* mercury aluminum telluride (HgAl2Te4) (P-42m): PET-OMAD-S (machine-learned potential) second-order elastic constant C44 16.95 GPa, Poisson's ratio from the Hill-averaged bulk and shear moduli 0.298, longitudinal wave velocity of the polycrystalline aggregate 2.986 km/s, transverse acoustic velocity v_T in polycrystalline form 1.600 km/s, θ_D from the mean sound velocity 168.2 K